Relaxed structures from a DFT study of interstitial O at the threading screw (c-type) dislocation in GaN (P63mc)

They can include metastable forms and reference structures, such as a clean host or a free molecule. Learned potentials proposed many of the starting structures, and made any amorphous part.

The defect in the dipole's cell (Ga336N336O), relaxed in r2SCAN:
673
Lattice="17.5781 -19.2567 2.5678 20.6375 19.2567 -2.5087 0 0 10.3674" pbc="T T T"
N 16.965 10.533 -1.351
N 15.377 13.3 -1.422
N 23.311 10.564 -1.293
N 24.893 13.328 -1.287
N 20.137 10.554 -1.245
N 18.541 13.317 -1.208
N 21.717 13.327 -1.167
N 20.105 16.09 -0.969
N 23.286 16.095 -0.998
Ga 13.749 8.695 -0.928
Ga 26.524 8.72 -0.856
Ga 15.343 11.452 -0.821
Ga 15.342 5.947 -0.661
Ga 16.939 8.702 -0.69
Ga 24.924 11.476 -0.72
Ga 24.917 5.988 -0.635
Ga 20.132 8.719 -0.593
Ga 23.327 8.729 -0.648
Ga 18.531 11.462 -0.631
Ga 21.727 11.473 -0.596
Ga 16.925 14.216 -0.607
Ga 18.538 5.963 -0.503
Ga 21.727 5.98 -0.493
Ga 20.12 14.217 -0.477
Ga 23.317 14.223 -0.513
N 4.249 3.24 -0.257
Ga 16.949 3.212 -0.322
Ga 20.134 3.224 -0.263
Ga 23.303 3.242 -0.313
Ga 18.503 16.965 -0.276
Ga 21.696 16.967 -0.24
Ga 12.195 0.46 0.022
Ga 15.383 0.466 -0.004
Ga 18.567 0.47 0.013
Ga 21.741 0.481 0.028
Ga 24.896 0.507 0.014
N 32.829 3.3 0.012
N 7.494 3.227 0.054
N 9.259 0.386 0.234
Ga 2.634 2.288 0.223
Ga 17.007 -2.284 0.329
Ga 5.827 2.285 0.348
Ga 23.385 -2.264 0.386
Ga 34.45 2.294 0.369
Ga 13.823 -2.283 0.487
N 9.051 5.946 0.496
N 31.208 5.995 0.53
Ga 26.568 -2.227 0.599
N 10.618 8.698 0.684
Ga 24.98 -5.016 0.775
N 8.944 -3.146 0.781
N 10.736 3.211 0.804
N 29.648 8.749 0.774
N 7.428 -5.928 0.931
Ga 12.241 -5.023 0.917
Ga 10.631 -2.244 0.942
Ga 9.049 2.382 0.869
Ga 31.215 2.63 0.903
N 29.414 3.399 0.93
Ga 7.393 5.029 0.867
Ga 32.895 5.103 0.863
N 12.22 5.94 0.966
N 28.001 6.044 0.989
N 13.791 8.692 1.027
N 31.359 -3.161 1.092
Ga 8.985 7.775 1.141
N 26.462 8.762 1.098
N 15.39 11.435 1.132
Ga 10.648 -7.772 1.159
Ga 28.149 -5.007 1.161
N 24.89 11.508 1.235
N 5.809 -3.165 1.316
N 15.369 5.917 1.296
N 24.884 5.968 1.319
N 16.962 8.684 1.264
N 23.305 8.728 1.305
N 18.551 11.462 1.322
N 16.977 14.22 1.346
Ga 29.738 -7.795 1.424
Ga 9.06 -4.984 1.372
N 13.797 3.134 1.438
N 26.441 3.191 1.407
Ga 10.581 5.02 1.385
Ga 29.64 5.176 1.448
N 20.134 8.708 1.36
N 21.721 11.484 1.357
N 23.304 14.257 1.442
Ga 7.477 -7.773 1.518
N 34.505 -3.159 1.473
Ga 29.726 -2.168 1.489
N 18.547 5.933 1.452
N 21.72 5.952 1.461
Ga 12.162 7.782 1.527
N 20.135 14.239 1.477
Ga 31.319 -5.035 1.64
N 16.967 3.164 1.635
N 23.309 3.19 1.644
Ga 28.086 7.857 1.596
Ga 13.755 10.531 1.628
N 7.158 -0.374 1.661
N 20.143 3.18 1.692
Ga 26.511 10.587 1.739
N 18.551 16.997 1.677
N 21.713 17.004 1.714
Ga 5.873 -5.031 1.79
N 1.014 -0.406 1.838
N 4.159 -0.391 1.799
N 32.818 -0.326 1.787
N 28.242 0.397 1.751
Ga 15.344 7.779 1.832
Ga 15.369 13.25 1.807
Ga 7.393 -2.254 1.89
N 36.047 -0.399 1.886
Ga 28.084 2.342 1.94
Ga 13.749 5.025 1.865
Ga 26.507 5.075 1.874
Ga 24.919 7.823 1.88
Ga 16.949 10.523 1.879
Ga 23.327 10.566 1.937
Ga 24.922 13.327 1.942
N 12.248 0.287 1.977
N 15.411 0.394 1.952
N 18.586 0.418 1.969
N 21.771 0.426 1.985
N 24.968 0.421 1.978
Ga 18.541 7.79 1.998
Ga 21.731 7.808 2.015
Ga 20.136 10.547 1.985
Ga 18.541 13.284 2.019
Ga 32.882 -2.269 2.073
N 29.53 -0.252 2.094
Ga 12.228 2.217 2.053
Ga 16.946 5.04 2.1
Ga 23.324 5.065 2.113
Ga 21.729 13.305 2.062
N 18.613 -16.02 2.242
Ga 4.244 -2.28 2.183
N 2.622 2.351 2.178
Ga 20.138 5.052 2.175
Ga 23.319 16.06 2.229
N 15.403 -16.018 2.297
N 17.016 -2.336 2.284
N 20.209 -2.325 2.267
N 23.413 -2.321 2.346
Ga 8.802 0.341 2.307
Ga 15.377 2.287 2.32
Ga 24.912 2.319 2.32
N 5.805 2.378 2.297
N 34.452 2.37 2.321
Ga 20.126 16.043 2.258
N 13.835 -2.361 2.438
Ga 18.557 2.299 2.406
Ga 21.738 2.309 2.415
N 17.007 -13.281 2.5
N 20.215 -13.282 2.505
N 18.614 -5.068 2.488
N 21.812 -5.062 2.533
N 18.612 -10.544 2.605
N 17.014 -7.805 2.634
N 20.214 -7.804 2.616
N 15.418 -5.077 2.59
N 26.649 -2.338 2.582
Ga 2.596 0.462 2.579
Ga 5.713 0.472 2.58
Ga 34.461 0.464 2.634
Ga 37.646 0.456 2.645
Ga 31.311 0.602 2.614
N 23.426 -13.291 2.685
N 13.81 -13.25 2.654
N 15.411 -10.536 2.689
N 21.817 -10.545 2.679
N 23.414 -7.801 2.749
N 25.01 -5.05 2.731
Ga 17.004 -0.453 2.705
Ga 20.181 -0.445 2.711
Ga 23.369 -0.432 2.743
Ga 17.017 -16.971 2.788
N 13.813 -7.809 2.805
Ga 13.844 -0.459 2.756
Ga 26.574 -0.425 2.753
N 8.963 2.267 2.825
N 31.244 2.508 2.82
N 7.422 5.057 2.82
N 32.86 5.134 2.816
N 25.015 -10.555 2.908
N 12.199 -10.524 2.93
N 12.231 -5.087 2.869
N 10.677 -2.421 2.902
N 26.6 -7.806 3.023
Ga 18.617 -3.199 2.983
Ga 21.804 -3.189 3.017
Ga 4.204 3.212 2.969
Ga 15.423 -14.214 3.122
Ga 18.611 -14.218 3.053
Ga 21.794 -14.221 3.141
N 10.608 -7.763 3.116
N 28.2 -5.074 3.118
Ga 15.443 -3.207 3.072
Ga 10.714 -0.534 3.108
N 9.03 7.762 3.099
Ga 17.021 -11.463 3.238
Ga 20.204 -11.463 3.236
Ga 17.029 -5.955 3.208
Ga 20.21 -5.949 3.183
Ga 25.004 -3.166 3.182
Ga 32.947 3.267 3.241
Ga 15.435 -8.707 3.349
Ga 18.616 -8.708 3.257
Ga 21.798 -8.706 3.319
Ga 23.391 -5.942 3.305
N 9.008 -4.988 3.333
Ga 7.378 3.177 3.266
N 10.627 4.967 3.347
Ga 23.384 -11.47 3.396
Ga 13.839 -11.439 3.399
N 29.784 -7.806 3.381
Ga 13.853 -5.968 3.392
Ga 12.301 -3.237 3.37
N 29.927 -2.478 3.446
N 29.624 5.114 3.394
Ga 24.973 -8.716 3.528
N 7.429 -7.746 3.475
N 12.204 7.747 3.485
Ga 12.239 -8.692 3.586
Ga 26.555 -5.958 3.587
N 31.416 -5.097 3.588
N 28.059 7.824 3.555
N 13.791 10.52 3.584
Ga 10.649 -11.438 3.717
Ga 10.654 -5.926 3.739
N 5.841 -4.977 3.748
Ga 28.187 -3.24 3.667
Ga 8.979 5.921 3.72
N 26.482 10.577 3.695
N 7.427 -2.171 3.849
N 13.796 4.982 3.823
N 26.467 5.064 3.832
Ga 31.304 5.98 3.764
N 15.377 7.759 3.788
N 24.893 7.812 3.834
N 16.968 10.527 3.832
N 15.384 13.285 3.759
Ga 9.061 -8.679 3.927
Ga 28.149 -8.719 3.853
N 27.968 2.293 3.884
Ga 10.572 8.693 3.912
N 20.14 10.549 3.939
N 23.31 10.566 3.892
N 24.891 13.334 3.898
Ga 29.748 -5.974 4.003
Ga 9.078 -3.162 3.986
N 33.003 -2.272 4.015
N 12.242 2.174 3.998
Ga 10.565 3.135 3.997
Ga 29.613 3.285 3.966
N 18.554 7.776 3.951
N 21.725 7.796 3.968
Ga 29.702 8.736 4.002
N 18.552 13.301 3.974
N 21.72 13.324 4.017
N 4.253 -2.232 4.139
Ga 29.722 -0.698 4.113
N 16.967 5.01 4.054
N 20.14 5.027 4.128
N 23.305 5.044 4.067
Ga 7.475 -5.922 4.159
Ga 12.153 5.927 4.193
Ga 28.098 6.01 4.248
N 20.117 16.082 4.214
N 23.29 16.095 4.186
Ga 31.403 -3.312 4.327
N 15.382 2.245 4.274
N 24.873 2.289 4.273
Ga 13.749 8.692 4.256
Ga 26.513 8.745 4.334
N 18.557 2.264 4.36
N 21.726 2.276 4.369
Ga 15.346 11.442 4.363
Ga 5.893 -3.173 4.542
N 2.647 0.502 4.531
N 5.848 0.534 4.512
Ga 15.343 5.946 4.523
Ga 24.916 5.996 4.547
Ga 16.94 8.698 4.495
Ga 23.324 8.732 4.536
Ga 24.919 11.484 4.466
N 31.348 0.389 4.596
N 34.518 0.496 4.585
N 37.681 0.495 4.598
Ga 26.493 3.271 4.629
Ga 20.133 8.716 4.591
Ga 18.536 11.453 4.554
Ga 21.727 11.472 4.588
Ga 16.938 14.189 4.579
N 17.012 -16.912 4.744
Ga 34.53 -3.24 4.695
N 13.776 -0.508 4.712
N 16.977 -0.49 4.66
N 20.159 -0.481 4.666
N 23.317 -0.476 4.696
N 26.405 -0.477 4.711
Ga 13.742 3.197 4.66
Ga 18.539 5.962 4.681
Ga 21.729 5.979 4.692
Ga 20.124 14.212 4.708
Ga 23.317 14.225 4.672
N 18.6 -3.224 4.938
Ga 7.505 -0.404 4.901
Ga 28.006 0.532 4.934
N 4.255 3.241 4.926
Ga 16.951 3.212 4.862
Ga 20.14 3.225 4.921
Ga 23.319 3.246 4.871
Ga 18.516 16.952 4.908
Ga 21.701 16.965 4.945
N 18.607 -14.171 5.008
N 15.392 -3.229 5.029
N 21.804 -3.221 4.973
Ga 32.942 -0.541 4.984
Ga 4.257 -0.449 5.033
N 15.41 -14.167 5.078
N 21.802 -14.168 5.094
N 20.212 -5.961 5.137
N 25.014 -3.217 5.144
Ga 1.059 -0.461 5.066
Ga 36.094 -0.474 5.11
N 10.463 -0.405 5.088
N 17.009 -11.434 5.192
N 20.21 -11.436 5.189
N 18.611 -8.699 5.21
N 17.007 -5.961 5.162
Ga 12.196 0.461 5.205
Ga 15.384 0.467 5.18
Ga 18.568 0.47 5.197
Ga 21.739 0.483 5.213
Ga 24.884 0.513 5.197
N 7.497 3.228 5.238
N 32.907 3.251 5.165
N 23.409 -11.452 5.35
N 15.408 -8.693 5.303
N 21.814 -8.704 5.273
N 13.796 -5.956 5.348
N 23.417 -5.964 5.262
N 12.165 -3.203 5.334
N 13.812 -11.418 5.354
N 9.261 0.388 5.418
Ga 2.641 2.288 5.406
Ga 15.435 -16.049 5.519
Ga 18.609 -16.047 5.468
N 12.199 -8.689 5.543
N 25.011 -8.725 5.484
N 26.608 -5.974 5.545
Ga 17.008 -2.282 5.513
Ga 20.195 -2.277 5.495
Ga 5.83 2.285 5.532
N 28.219 -3.209 5.625
Ga 23.382 -2.263 5.57
Ga 31.377 2.175 5.606
Ga 34.51 2.262 5.555
Ga 17.02 -13.294 5.729
Ga 20.198 -13.293 5.734
N 10.609 -11.439 5.675
N 10.589 -5.928 5.698
Ga 18.613 -5.031 5.718
Ga 13.824 -2.281 5.671
N 9.052 5.945 5.679
N 31.248 5.956 5.72
Ga 18.612 -10.539 5.836
N 28.196 -8.735 5.811
Ga 20.206 -7.784 5.846
Ga 15.427 -5.033 5.821
Ga 21.798 -5.027 5.762
Ga 26.556 -2.234 5.792
Ga 13.851 -13.271 5.893
Ga 23.378 -13.304 5.911
Ga 15.433 -10.531 5.922
Ga 21.795 -10.542 5.908
N 9.018 -8.687 5.884
Ga 17.023 -7.783 5.865
N 29.7 3.145 5.927
N 10.618 8.694 5.868
Ga 13.835 -7.782 6.037
Ga 23.39 -7.787 5.978
N 29.79 -5.966 5.96
Ga 24.977 -5.019 5.957
N 8.944 -3.142 5.965
N 10.739 3.21 5.988
N 29.664 8.725 5.959
Ga 24.977 -10.56 6.136
N 7.427 -5.919 6.115
Ga 12.243 -5.018 6.101
Ga 10.632 -2.241 6.126
Ga 9.05 2.382 6.053
Ga 7.394 5.028 6.051
Ga 32.898 5.021 6.051
N 12.221 5.939 6.149
Ga 12.243 -10.527 6.161
Ga 26.562 -7.797 6.25
N 28.103 5.937 6.201
N 13.792 8.689 6.211
Ga 10.65 -7.761 6.344
Ga 28.136 -5.034 6.343
N 31.399 -3.195 6.254
Ga 8.984 7.773 6.325
N 26.496 8.722 6.289
N 15.393 11.429 6.316
N 16.965 8.682 6.449
N 24.901 11.494 6.421
N 5.81 -3.162 6.5
N 15.371 5.916 6.48
N 24.914 5.951 6.502
N 20.139 8.706 6.545
N 23.317 8.72 6.49
N 18.552 11.464 6.508
N 21.724 11.481 6.542
N 16.972 14.225 6.534
Ga 29.738 -7.801 6.608
Ga 9.061 -4.979 6.557
Ga 29.703 -2.3 6.617
N 13.799 3.133 6.622
N 26.527 3.169 6.58
Ga 10.582 5.02 6.569
Ga 29.75 4.96 6.589
N 18.552 5.931 6.636
N 21.732 5.947 6.646
N 23.306 14.253 6.627
Ga 7.475 -7.762 6.703
N 34.538 -3.201 6.653
Ga 12.163 7.781 6.711
N 20.133 14.241 6.662
Ga 31.328 -5.053 6.827
N 7.161 -0.372 6.846
N 16.971 3.163 6.819
N 23.339 3.184 6.826
Ga 28.127 7.791 6.778
Ga 13.756 10.528 6.812
N 32.948 -0.466 6.934
N 28.232 0.366 6.894
N 20.154 3.179 6.876
Ga 26.524 10.563 6.922
N 18.532 17.002 6.863
N 21.705 17.004 6.899
Ga 5.872 -5.027 6.975
N 1.024 -0.409 7.022
N 4.163 -0.39 6.983
Ga 13.751 5.024 7.049
Ga 15.346 7.778 7.016
Ga 15.37 13.245 6.994
Ga 7.394 -2.252 7.074
N 36.075 -0.415 7.07
N 15.412 0.393 7.136
Ga 28.171 2.3 7.11
Ga 26.538 5.048 7.06
Ga 24.932 7.809 7.063
Ga 16.951 10.521 7.063
Ga 23.332 10.561 7.121
Ga 24.925 13.319 7.125
N 29.496 -0.351 7.18
N 12.249 0.286 7.161
N 18.589 0.418 7.153
N 21.777 0.426 7.17
N 24.985 0.412 7.161
Ga 12.229 2.216 7.238
Ga 18.544 7.788 7.182
Ga 21.738 7.805 7.199
Ga 20.138 10.547 7.17
Ga 18.537 13.289 7.205
Ga 21.728 13.305 7.247
Ga 32.919 -2.351 7.27
Ga 16.949 5.039 7.284
Ga 23.34 5.059 7.298
N 18.626 -16.018 7.423
Ga 4.246 -2.278 7.367
N 2.628 2.351 7.362
Ga 20.145 5.05 7.359
Ga 20.114 16.048 7.442
Ga 23.314 16.059 7.413
N 15.431 -16.02 7.474
N 17.016 -2.336 7.467
N 20.208 -2.324 7.451
N 23.41 -2.321 7.529
Ga 8.804 0.342 7.492
O 31.637 2.155 7.491
Ga 15.38 2.286 7.504
Ga 24.95 2.311 7.501
N 34.503 2.332 7.516
N 5.808 2.379 7.481
N 13.835 -2.362 7.622
Ga 31.343 0.337 7.578
Ga 18.563 2.299 7.589
Ga 21.753 2.309 7.598
N 17.011 -13.282 7.683
N 20.217 -13.282 7.689
N 18.613 -5.068 7.672
N 21.81 -5.062 7.716
N 13.808 -13.278 7.849
N 18.612 -10.544 7.789
N 17.012 -7.808 7.818
N 20.213 -7.805 7.799
N 15.418 -5.079 7.774
N 26.64 -2.34 7.771
Ga 34.482 0.426 7.824
Ga 2.6 0.462 7.763
Ga 5.715 0.474 7.764
Ga 37.657 0.452 7.829
N 23.426 -13.292 7.868
N 15.408 -10.544 7.876
N 21.816 -10.546 7.863
N 23.412 -7.803 7.933
N 25.005 -5.055 7.913
Ga 13.844 -0.46 7.94
Ga 17.006 -0.453 7.889
Ga 20.185 -0.444 7.896
Ga 23.376 -0.431 7.928
Ga 17.038 -16.973 7.97
N 13.811 -7.814 7.99
Ga 26.584 -0.424 7.976
N 8.965 2.268 8.009
N 32.841 5.035 8.005
N 7.422 5.058 8.004
N 25.013 -10.56 8.091
N 12.2 -10.537 8.117
N 12.231 -5.09 8.053
N 10.677 -2.423 8.086
Ga 18.615 -14.218 8.238
N 26.593 -7.821 8.205
Ga 18.616 -3.199 8.167
Ga 21.802 -3.189 8.201
Ga 4.207 3.213 8.153
Ga 15.432 -14.222 8.307
Ga 21.796 -14.221 8.325
N 10.609 -7.771 8.301
N 28.176 -5.115 8.299
Ga 15.443 -3.209 8.256
Ga 10.715 -0.536 8.292
N 9.031 7.763 8.283
Ga 17.021 -11.466 8.422
Ga 20.204 -11.464 8.42
Ga 18.615 -8.709 8.441
Ga 17.028 -5.957 8.392
Ga 20.208 -5.95 8.367
Ga 24.995 -3.17 8.367
Ga 32.936 3.163 8.408
Ga 15.433 -8.713 8.534
Ga 21.796 -8.707 8.503
Ga 23.387 -5.944 8.489
N 9.009 -4.991 8.518
N 29.887 -2.636 8.526
Ga 7.379 3.178 8.451
N 10.627 4.968 8.531
Ga 13.835 -11.461 8.583
Ga 23.383 -11.472 8.58
N 29.784 -7.815 8.564
Ga 13.852 -5.972 8.577
Ga 12.3 -3.24 8.554
N 29.649 4.877 8.565
Ga 24.968 -8.723 8.713
N 7.435 -7.757 8.66
N 12.204 7.748 8.669
N 28.077 7.765 8.732
Ga 12.239 -8.704 8.772
Ga 26.538 -5.979 8.777
N 31.419 -5.115 8.777
N 13.791 10.524 8.768
Ga 10.656 -11.477 8.906
Ga 10.654 -5.933 8.923
N 5.843 -4.981 8.933
Ga 28.146 -3.294 8.859
Ga 8.979 5.923 8.904
Ga 31.266 5.895 8.937
N 26.49 10.557 8.876
Ga 28.147 -8.724 9.037
N 7.426 -2.172 9.033
N 13.796 4.983 9.006
N 26.456 5.03 9.014
N 15.377 7.761 8.972
N 24.896 7.801 9.016
Ga 9.065 -8.697 9.111
N 27.865 2.209 9.056
N 18.553 7.779 9.135
Ga 10.572 8.695 9.095
Ga 29.744 -5.984 9.184
Ga 9.076 -3.165 9.17
N 32.958 -2.267 9.227
Ga 29.632 -0.883 9.164
N 12.241 2.174 9.182
Ga 10.564 3.136 9.181
N 16.966 5.01 9.238
N 21.724 7.797 9.151
Ga 29.702 8.708 9.185
Ga 7.476 -5.93 9.342
N 4.25 -2.233 9.323
N 20.137 5.027 9.312
N 23.302 5.04 9.25
N 24.838 2.273 9.449
Ga 29.518 3.065 9.409
Ga 12.153 5.929 9.377
Ga 28.113 5.933 9.405
Ga 31.37 -3.328 9.523
N 31.234 0.245 9.491
N 15.381 2.245 9.457
N 18.553 2.264 9.543
N 21.714 2.273 9.55
Ga 5.891 -3.175 9.725
N 2.637 0.501 9.716
N 5.844 0.534 9.697
N 16.977 -0.491 9.844
N 20.16 -0.482 9.85
N 34.46 0.501 9.786
N 37.658 0.495 9.785
Ga 13.741 3.198 9.844
Ga 26.45 3.242 9.82
N 17.03 -16.918 9.927
Ga 34.504 -3.223 9.885
N 13.775 -0.509 9.896
N 23.321 -0.48 9.88
N 26.438 -0.466 9.93
N 18.6 -3.226 10.122
Ga 7.502 -0.405 10.084
N 30.523 1.376 10.052
N 18.608 -14.172 10.192
N 15.391 -3.232 10.213
N 21.805 -3.222 10.158
Ga 1.045 -0.459 10.25
Ga 32.85 -0.478 10.187
Ga 4.251 -0.449 10.217
Ga 28.124 0.504 10.158
N 15.411 -14.18 10.263
N 21.803 -14.167 10.278
N 17.005 -5.965 10.346
N 20.212 -5.962 10.321
N 25.018 -3.218 10.328
Ga 36.06 -0.464 10.295
N 10.461 -0.407 10.272
N 17.006 -11.438 10.376
N 20.209 -11.436 10.373
N 18.609 -8.7 10.394
N 23.419 -5.964 10.446
N 23.41 -11.451 10.534
N 13.8 -11.449 10.537
N 15.402 -8.704 10.487
N 21.814 -8.704 10.457
N 13.793 -5.965 10.533
N 12.165 -3.206 10.518
Ga 15.452 -16.061 10.707
Ga 18.616 -16.048 10.653
N 12.194 -8.711 10.729
N 25.013 -8.723 10.67
N 26.613 -5.967 10.735
Ga 20.196 -2.278 10.678
N 28.243 -3.182 10.823
Ga 17.017 -13.298 10.913
Ga 20.198 -13.293 10.918
N 10.601 -11.501 10.863
N 10.588 -5.937 10.882
Ga 18.611 -5.033 10.902
Ga 21.799 -5.028 10.946
Ga 18.609 -10.541 11.019
N 28.196 -8.733 10.995
Ga 17.018 -7.789 11.048
Ga 20.205 -7.785 11.03
Ga 15.424 -5.038 11.004
Ga 13.831 -13.31 11.066
Ga 23.378 -13.303 11.096
Ga 15.423 -10.546 11.103
Ga 21.794 -10.541 11.092
N 9.019 -8.71 11.067
N 29.789 -5.961 11.142
Ga 13.829 -7.793 11.22
Ga 23.391 -7.786 11.162
Ga 12.23 -10.557 11.341
Ga 24.978 -10.557 11.32
Ga 26.565 -7.79 11.435
